Computed values

- Sn segregated at the Σ7 (321)[-111] symmetric tilt grain boundary in fcc Au, solute on the roomiest Au site, 0.95 nm² of boundary per solute atom: r²SCAN (remark: this method missed its lab check) segregation energy from substitutional solution in bulk gold (negative when the solute is bound) -0.48 eV